Calculated properties

hexagonal gallium mononitride, vacancy–indium defect pair (VGa–InGa), charge 0, spin 3/2, about Cs symmetry, nucleus: Ga with 4 N at 1.93 to 1.94 Å, 1.94 Å from the atom with the most spin / r2SCAN on HSE06 geometries (remark: the isotropic part lacks core polarization; in a test radical the isotropic part was over 25% off the all-electron value) / ⁶⁹Ga isotropic hyperfine coupling: -33.3 MHz / axial hyperfine coupling constant b of ⁶⁹Ga (with A∥ = a + 2b): 1.03 MHz